Within DFT (r2SCAN), Al3NO3 in Pnma is found to have an energy spacing of the two uppermost valence bands of 0.03 eV.

BrCuF6Rb2 in I4/mmm was studied in DFT (r2SCAN), where its energy spacing of the two uppermost valence bands equals 0.00 eV.

Within r2SCAN+rVV10, PtS2 in R-3m is found to have an energy spacing of the two uppermost valence bands of 0.31 eV.

PbFCl-type BaClF was studied in DFT (r2SCAN), where its energy spacing of the two uppermost valence bands equals 0.00 eV.

NaO6Ra2Re in Fm-3m was studied in DFT (r2SCAN), where its energy spacing of the two uppermost valence bands equals 0.00 eV.

Cr2HoKO8 in P-3m1 was studied in DFT (r2SCAN), where its energy spacing of the two uppermost valence bands equals 0.05 eV.

Ca2O6SrW in R3 was studied in DFT (r2SCAN), where its energy spacing of the two uppermost valence bands equals 0.04 eV.

LaO2SbSe in Cmcm was studied in DFT (r2SCAN), where its energy spacing of the two uppermost valence bands equals 0.06 eV.